Computed values

At the r2SCAN level, orthorhombic GaAl5P6 in C222 (remark: without LO-TO splitting) shows a highest zone-center phonon frequency of 459 cm-1.
According to CHGNet 0.3.0+D3(BJ) (machine-learned potential), trigonal Mg3Mn3Se4Te2 in P3m1 ((0001) plane strained biaxially by +1%) (remark: not the ground state; without LO-TO splitting) has a highest zone-center phonon frequency of 231 cm-1.
At the MACE-MPA-0 (machine-learned potential) level, cubic MgCuPdZn in F-43m (remark: without LO-TO splitting) shows a highest zone-center phonon frequency of 259 cm-1.
According to PBEsol, AgTl2GaF6 in P-3m1 (remark: without LO-TO splitting) has a highest zone-center phonon frequency of 486 cm-1.
At the r2SCAN level, monoclinic OsSbS in P21/c (remark: without LO-TO splitting) shows a highest zone-center phonon frequency of 432 cm-1.
According to PBEsol, Cu3Sn4 in C2/m (+1.12% shear strain between [100] and [010]) (remark: without LO-TO splitting) has a highest zone-center phonon frequency of 188 cm-1.
At the optB88-vdW level, rhombohedral ZrTi2Se6 in R-3 ((0001) plane strained biaxially by +4.5%) (remark: without LO-TO splitting) shows a highest zone-center phonon frequency of 239 cm-1.
At the LDA level, LaInS2 in Amm2 (remark: without LO-TO splitting) shows a highest zone-center phonon frequency of 290 cm-1.